Simulation summary

HISS + transition-state theory with r2SCAN prefactors run on two H trapped at one O vacancy in amorphous In–Ga–Zn–O with an In:Ga:Zn cation ratio of 3:2:1, site-averaged value (remark: a learned potential made the glass; not checked against measurements; in r2SCAN it would probably ionise first at some sites) finished: log₁₀(k/s⁻¹), 2 M–H → M–H + hydroxyl via the lowest barrier, charge state 0, 100 °C = -5.0, log₁₀(k/s⁻¹), 2 M–H → M–H + hydroxyl via the lowest barrier, charge state 0, 250 °C = 0.1, log₁₀(k/s⁻¹), 2 M–H → M–H + hydroxyl via the lowest barrier, charge state 0, 400 °C = 3.0